DFT results

HSE06+BSE predicts that Sr2SH2 (space group P-3m1) (+6.75% shear, axes [1-100] and [0001]) has a binding energy of the lowest direct exciton of 0.673 eV, an energy of the lowest bright exciton of 3.254 eV, an onset of strong absorption (10 per μm) of 3.195 eV, a reflectance at 589 nm of 15.10 % and a refractive index at 589 nm of 2.271. HSE06+BSE gives ZnMnPbF6 (space group P312) (with the lattice vectors of BaMnZnF6) a binding energy of the lowest direct exciton of 1.443 eV and a refractive index at 589 nm with excitons of 1.646. HSE06+BSE gives PtLa4O8 (space group Cmmm) (remark: doubtful) a binding energy of the lowest direct exciton of 1.212 eV. HSE06+BSE predicts that SiGeS4 (space group I-4) (-3% equibiaxial strain in (100)) has a binding energy of the lowest direct exciton of 0.461 eV, an energy of the lowest bright exciton of 3.410 eV and a refractive index at 589 nm with excitons of 2.532. HSE06+BSE predicts that CIN (space group R3m) has a binding energy of the lowest direct exciton of 2.088 eV, an energy of the lowest bright exciton of 3.756 eV and a refractive index at 589 nm with excitons of 1.956. HSE06+BSE gives Hf2CN4 (space group P-3m1) (+3% equibiaxial strain in (0001)) a binding energy of the lowest direct exciton of 0.350 eV and a refractive index at 589 nm with excitons of 2.541. As measured, CO2 (cubic) at ambient pressure has a refractive index of 1.4 (at 589 nm, solid CO2). HSE06+BSE gives CO2-III (space group Cmce) (at 2 GPa) a binding energy of the lowest direct exciton of 4.703 eV and a refractive index at 589 nm with excitons of 1.560. HSE06+BSE predicts that PbC2O4 (space group C2/c) has a binding energy of the lowest direct exciton of 1.517 eV and a refractive index at 589 nm with excitons of 2.084. HSE06+BSE predicts that InVO4 (space group Cmcm) (at 5 GPa) has a binding energy of the lowest direct exciton of 1.359 eV, an energy of the lowest bright exciton of 3.592 eV and a refractive index at 589 nm with excitons of 2.042. HSE06+BSE gives K3AsS4 (space group I-43m) a binding energy of the lowest direct exciton of 1.148 eV. G0W0+BSE predicts that Si2SO3 (space group C2) (ordered C2 structure with 38% unlike-atom pairs) has a binding energy of the lowest direct exciton of 1.560 eV, an energy of the lowest bright exciton of 6.713 eV and a refractive index at 589 nm with excitons of 1.703. As measured, N2 (solid) at ambient pressure has a refractive index of 1.22 (at 488 nm, 60 K). G0W0+BSE gives N (space group Cmcm) (under an applied pressure of 1.5 GPa) a binding energy of the lowest direct exciton of 5.502 eV, an energy of the lowest bright exciton of 11.89 eV and a refractive index at 589 nm with excitons of 1.361. G0W0+BSE predicts that C6H2B2Cl2Te4 (space group P-1) (under an applied pressure of 2 GPa) has a binding energy of the lowest direct exciton of 0.512 eV, an energy of the lowest bright exciton of 2.664 eV and a refractive index at 589 nm with excitons of 2.482. HSE06+BSE predicts that Ti2SiGeO8 (space group I-4m2) (on the lattice of Zr2SiGeO8) has a binding energy of the lowest direct exciton of 0.570 eV, an energy of the lowest bright exciton of 3.229 eV, an onset of strong absorption (10 per μm) of 3.190 eV, a reflectance at 589 nm of 18.37 % and a refractive index at 589 nm of 2.500. G0W0+BSE predicts that C8H10N2 (space group P21/c) (under an applied pressure of 4 GPa) has a binding energy of the lowest direct exciton of 1.820 eV, an energy of the lowest bright exciton of 6.904 eV and a refractive index at 589 nm with excitons of 1.718. HSE06+BSE gives CsK2AsO4 (space group I-42m) (-1% uniaxial strain along [110]) a binding energy of the lowest direct exciton of 1.195 eV and a refractive index at 589 nm with excitons of 1.725. HSE06+BSE predicts that In2Bi2BaO7 (space group R32) has a binding energy of the lowest direct exciton of 1.070 eV, an energy of the lowest bright exciton of 3.281 eV and a refractive index at 589 nm with excitons of 2.096. HSE06+BSE predicts that α-CF4 (space group C2/c) has a binding energy of the lowest direct exciton of 3.401 eV, an energy of the lowest bright exciton of 9.595 eV and a refractive index at 589 nm with excitons of 1.340. HSE06+BSE predicts that CS2 (space group Pnma) has a binding energy of the lowest direct exciton of 3.051 eV and an energy of the lowest bright exciton of 3.427 eV. Measurements on unstrained SiO2 (quartz, P3121) find a refractive index of 1.544 (at 589 nm, birefringent). Measurements on unstrained SiO2 (α-quartz, P3121) find an exciton binding energy of 0.6 eV (single crystal, approximate, absorption edge minus first exciton peak). HSE06+BSE gives β-cristobalite SiO2 (space group I-42d) (-2.4% biaxial strain in the (100) plane) a binding energy of the lowest direct exciton of 1.303 eV and a refractive index at 589 nm with excitons of 1.540. HSE06+BSE gives C2H6N10S2 (space group P-1) a binding energy of the lowest direct exciton of 1.331 eV and an energy of the lowest bright exciton of 2.186 eV. G0W0+BSE gives MoLiNaO4 (space group I-4) a binding energy of the lowest direct exciton of 3.533 eV, an energy of the lowest bright exciton of 4.938 eV and a refractive index at 589 nm with excitons of 1.643. Measurements on Kr (fcc, Fm-3m) find an exciton binding energy of 1.53 eV (Wannier series Rydberg, fitted for n >= 2). Measurements on Kr (solid, Fm-3m) find a refractive index of 1.346 (at 546.1 nm, solid at the triple point). G0W0+BSE gives Kr (space group P63/mmc) a binding energy of the lowest direct exciton of 2.085 eV, an energy of the lowest bright exciton of 9.593 eV and a refractive index at 589 nm with excitons of 1.363. HSE06+BSE gives C4H5BrN2O (space group P-1) (at 4 GPa) a binding energy of the lowest direct exciton of 0.830 eV and a refractive index at 589 nm with excitons of 1.991. HSE06+BSE gives GaSH (space group Amm2) a binding energy of the lowest direct exciton of 0.666 eV, an energy of the lowest bright exciton of 3.359 eV and a refractive index at 589 nm with excitons of 2.360. HSE06+BSE predicts that C3BrN (space group P21/m) has a binding energy of the lowest direct exciton of 2.525 eV. In experiments on VYO4 (tetragonal, I41/amd), the refractive index is 2.1 (single crystal, average index). HSE06+BSE predicts that scheelite-type VYO4 (space group I41/a) has a binding energy of the lowest direct exciton of 1.039 eV, an energy of the lowest bright exciton of 3.816 eV and a refractive index at 589 nm with excitons of 2.257. HSE06+BSE gives Mg2AlBiO6 (space group R3) a binding energy of the lowest direct exciton of 0.541 eV, an energy of the lowest bright exciton of 2.788 eV and a refractive index at 589 nm with excitons of 2.189. HSE06+BSE predicts that In2F3 (space group C2/m) has a binding energy of the lowest direct exciton of 0.513 eV and an energy of the lowest bright exciton of 2.358 eV. In experiments on Ne (solid), the exciton binding energy is 4.22 eV (n=1 bulk exciton, J=3/2, gap minus n=1 energy). HSE06+BSE predicts that Ne (space group Im-3m) has a binding energy of the lowest direct exciton of 3.939 eV, an energy of the lowest bright exciton of 10.75 eV and a refractive index at 589 nm with excitons of 1.163. HSE06+BSE predicts that C2H3AgClN (space group P21/m) (under an applied pressure of 4.5 GPa) has a binding energy of the lowest direct exciton of 0.941 eV, an energy of the lowest bright exciton of 3.303 eV and a refractive index at 589 nm with excitons of 2.112. HSE06+BSE predicts that COSe (space group R3m) (+3% equibiaxial strain in (10-10)) has a binding energy of the lowest direct exciton of 3.760 eV and an energy of the lowest bright exciton of 3.952 eV.